DFT results

crystal, case, functional, minimum principal value of the onsite force-constant tensor Φ_ii of the phosphorus atom [eV/Å²], on-site IFC of P (intermediate axis) [eV/Å²], P self-force constant along the stiffest principal axis [eV/Å²]
sapphire (alumina), "P_Al, q = -2, P displaced from the lattice site after relaxation", r2SCAN, 14.0, 14.0, 18.8